Simulation summary

According to GGA-PBEsol, In4GaAs3Sb2 (Cm) has a bulk elastic modulus of 51 GPa.
According to PET-OMat-S (machine-learned potential), V<sub>3</sub>CrPt<sub>4</sub> (I4/mmm, no. 139) has a bulk elastic modulus of 212 GPa.
At the PET-OMat-S (machine-learned potential) level, FePtMn<sub>6</sub> (P-6m2, no. 187) shows a bulk elastic modulus of 89 GPa.
According to GGA-PBEsol, SrIrCuZn (R3m, no. 160) has a bulk elastic modulus of 72 GPa.
According to PET-OMat-S (machine-learned potential), Mn<sub>3</sub>Si<sub>2</sub> (R-3m, no. 166) has a bulk elastic modulus of 141 GPa.
At the GGA-PBEsol level, LaYAgCu (P4mm, no. 99) shows a bulk elastic modulus of 67 GPa.
According to r²SCAN, ordered RbTe0.5Se0.5S2 (P1) has a bulk elastic modulus of 17 GPa.
At the GGA-PBEsol level, Pd<sub>2</sub>CuIn (P3m1, no. 156) shows a bulk elastic modulus of 139 GPa.